With B2GP-PLYP-D3(BJ)//ωB97X-D3(BJ), we obtain for the gas-phase dissociative electron attachment e⁻ + GaMePh → GaMe + Ph⁻ (remark: not checked against measurements) a thermochemical threshold E_th(0 K) of 0.91 eV. Calculations on Ti at the Cu/TiN coincidence phase boundary with (111) planes facing each other and N-terminated TiN (site of lowest segregation energy, one solute atom per 0.66 nm², near-coincidence match of 4:3 surface cells, in-plane rotation 30°, misfit accommodated by straining TiN -2.4% and -2.4%) with r²SCAN (remark: an idealized interface, with no sites tried inside the TiN; the two sides sheared, so it depends on the coverage) yield a smallest Ti-N spacing around the Ti solute of 1.93 Å, a smallest Ti-Cu spacing around the Ti solute of 2.54 Å, a Bader charge of the Ti solute of 1.73 e and a volume of the Voronoi polyhedron around the Ti solute of 10.7 Å^3.